First-principles data

CaGeP2 (P3m1) by PET-OMat-S (machine-learned potential) => lowest Γ-point phonon frequency excluding acoustic modes (imaginary reported as negative) 49.98 1/cm
ordered AlAs0.5Sb0.5 (R3m) by r2SCAN => lowest Γ-point phonon frequency excluding acoustic modes (imaginary reported as negative) 64.65 1/cm